When Pd3Co3Si2Ge (Pm) is calculated with LDA (remark: doubtful: it includes the strain energy of another functional's geometry), the ΔEf is -0.4 eV/atom. We ran LDA on LaNiSi (lanthanum nickel silicide) (I41md) and found that its ΔEf is -0.7 eV/atom. We ran rSCAN on Sr2NbTiO6 (strontium niobium titanium oxide) (P4/mmm) (remark: doubtful: it includes the strain energy of another functional's geometry) and found that its ΔEf is -3.3 eV/atom. We ran r2SCAN on Ti2HfMoSi4 (titanium hafnium molybdenum silicide) (Pmm2) and found that its ΔEf is -0.4 eV/atom. When TaNbC2 (P-6) is calculated with PET-MAD-S 1.6 (machine-learned potential), the ΔEf is -0.3 eV/atom. We ran r2SCAN on ordered Hf0.25Zr0.25Ti0.5O2 (C2/m) and found that its ΔEf is -3.4 eV/atom. When TiSi3O8 (C2) is calculated with SevenNet-l3i5+D3(BJ) (machine-learned potential), the ΔEf is -2.8 eV/atom. We ran MACE-MPA-0 (machine-learned potential) on ordered Ge0.5Si0.5O2 (P21) and found that its ΔEf is -2.4 eV/atom. We ran PET-OMat-S (machine-learned potential) on LaRu2Si2 (I4/mmm) and found that its ΔEf is -0.9 eV/atom. When NbVO5 (niobium vanadium oxide) (Pnma) is calculated with PBE+U, the ΔEf is -2.7 eV/atom. We ran LDA on TaWSe4 (tantalum tungsten selenide) (P-3m1) (remark: doubtful: it includes the strain energy of another functional's geometry) and found that its ΔEf is -0.7 eV/atom. We ran PBE+U on Gd2CoSi3 (P6/mmm) and found that its ΔEf is -0.7 eV/atom.